First-principles data

## monoclinic HfO2, barium at the hafnium position complexed with an interstitial fluorine atom, O site (3 × Hf, 2.04–2.14 Å), q = -1
r²SCAN results
remark: such values missed their lab check
initial-state O 1s binding-energy shift from the perfect crystal (one atom 1.6 Å from the defect's centre): 1.78 eV
initial-state O 1s binding-energy shift from the perfect crystal (mean over 2 atoms 2.8 Å from the defect's centre, the lower in value of 2 sorts there): -0.58 eV
initial-state O 1s binding-energy shift from the perfect crystal (one atom 2.8 Å from the defect's centre, the higher in value of 2 sorts there): 2.61 eV
initial-state O 1s binding-energy shift from the perfect crystal (one atom 2.9 Å from the defect's centre): -0.64 eV
initial-state O 1s binding-energy shift from the perfect crystal (one atom 3.1 Å from the defect's centre): -0.93 eV
initial-state O 1s binding-energy shift from the perfect crystal (one atom 3.2 Å from the defect's centre): -0.17 eV

## beta-Ga2O3, lithium at the gallium position complexed with zirconium at the gallium position, Ga site (6 × O, 1.94–2.07 Å), q = -1
r²SCAN results
remark: such values missed their lab check
initial-state O 1s binding-energy shift from the perfect crystal (one atom 3.3 Å from the defect's centre): -1.38 eV
initial-state O 1s binding-energy shift from the perfect crystal (one atom 3.4 Å from the defect's centre): -1.08 eV
initial-state O 1s binding-energy shift from the perfect crystal (one atom 3.5 Å from the defect's centre): -0.15 eV
initial-state O 1s binding-energy shift from the perfect crystal (one atom 3.6 Å from the defect's centre): -0.33 eV

## α-quartz GeO2 in P3121, F on O's site next to a vacancy of Ge, charge -1
r²SCAN results
remark: such values missed their lab check
initial-state O 1s binding-energy shift from the perfect crystal (one atom 1.4 Å from the defect's centre): 0.81 eV
initial-state O 1s binding-energy shift from the perfect crystal (one atom 2.3 Å from the defect's centre): 0.94 eV
initial-state O 1s binding-energy shift from the perfect crystal (one atom 2.4 Å from the defect's centre): -1.84 eV
initial-state Ge 2p binding-energy shift from the perfect crystal (one atom 3.0 Å from the defect's centre): -0.29 eV
initial-state Ge 2p binding-energy shift from the perfect crystal (one atom 3.1 Å from the defect's centre, the lower in value of 2 sorts there): -1.06 eV
initial-state Ge 2p binding-energy shift from the perfect crystal (one atom 3.1 Å from the defect's centre, the higher in value of 2 sorts there): -0.23 eV

## hafnon (HfSiO4), phosphorus at the silicon position complexed with silicon on the hafnium site, in the q = +1 charge state
r²SCAN results
remark: such values missed their lab check
initial-state O 1s binding-energy shift from the perfect crystal (one atom 3.4 Å from the defect's centre, the lower in value of 2 sorts there): 0.87 eV
initial-state O 1s binding-energy shift from the perfect crystal (one atom 3.4 Å from the defect's centre, the higher in value of 2 sorts there): 1.21 eV

## alpha-Al2O3 in No. 167, carbon at the oxygen position, in the q = +4 charge state
r²SCAN results
remark: such values missed their lab check; metastable, as the same atoms form a lower defect
initial-state O 1s binding-energy shift from the perfect crystal (one atom 1.7 Å from the defect's centre): 4.93 eV
initial-state O 1s binding-energy shift from the perfect crystal (one atom 1.9 Å from the defect's centre): 4.85 eV
initial-state O 1s binding-energy shift from the perfect crystal (one atom 2.3 Å from the defect's centre): 2.24 eV
initial-state O 1s binding-energy shift from the perfect crystal (one atom 2.6 Å from the defect's centre, the lower in value of 2 sorts there): 1.75 eV
initial-state O 1s binding-energy shift from the perfect crystal (one atom 2.6 Å from the defect's centre, the higher in value of 2 sorts there): 2.12 eV
initial-state O 1s binding-energy shift from the perfect crystal (one atom 2.7 Å from the defect's centre): 1.59 eV

## monoclinic ZrO2 in No. 14, carbon at the oxygen position complexed with gallium at the zirconium position, O site (4 × Zr, 2.15–2.27 Å), q = -3
r²SCAN results
remark: such values missed their lab check
initial-state O 1s binding-energy shift from the perfect crystal (one atom 3.1 Å from the defect's centre): -0.47 eV
initial-state O 1s binding-energy shift from the perfect crystal (one atom 3.3 Å from the defect's centre): -0.53 eV
initial-state O 1s binding-energy shift from the perfect crystal (one atom 3.5 Å from the defect's centre, the lower in value of 2 sorts there): -0.62 eV
initial-state O 1s binding-energy shift from the perfect crystal (one atom 3.5 Å from the defect's centre, the higher in value of 2 sorts there): -0.54 eV
initial-state O 1s binding-energy shift from the perfect crystal (one atom 3.7 Å from the defect's centre): -0.52 eV
initial-state O 1s binding-energy shift from the perfect crystal (one atom 5.0 Å from the defect's centre): -0.67 eV

## rutile (TiO2), magnesium at the titanium position complexed with a missing oxygen atom, in the q = 0 charge state
r²SCAN results
remark: such values missed their lab check
initial-state O 1s binding-energy shift from the perfect crystal (mean over 2 atoms 3.6 Å from the defect's centre): 0.05 eV
initial-state O 1s binding-energy shift from the perfect crystal (one atom 3.8 Å from the defect's centre): 0.03 eV
initial-state O 1s binding-energy shift from the perfect crystal (one atom 4.3 Å from the defect's centre): 0.47 eV
initial-state O 1s binding-energy shift from the perfect crystal (one atom 4.8 Å from the defect's centre): 0.42 eV

## ZrHfO4 in No. 7, magnesium at the hafnium position complexed with titanium at the hafnium position, ferroelectric orthorhombic phase with alternating (001) planes of Hf and Zr, q = 0
r²SCAN results
remark: such values missed their lab check
initial-state O 1s binding-energy shift from the perfect crystal (one atom 1.0 Å from the defect's centre): 0.00 eV
initial-state O 1s binding-energy shift from the perfect crystal (one atom 2.0 Å from the defect's centre): 2.05 eV
initial-state O 1s binding-energy shift from the perfect crystal (one atom 2.3 Å from the defect's centre): 0.03 eV
initial-state O 1s binding-energy shift from the perfect crystal (one atom 2.7 Å from the defect's centre, the lower in value of 2 sorts there): -0.46 eV
initial-state O 1s binding-energy shift from the perfect crystal (one atom 2.7 Å from the defect's centre, the higher in value of 2 sorts there): -0.03 eV
initial-state O 1s binding-energy shift from the perfect crystal (one atom 2.8 Å from the defect's centre): 0.38 eV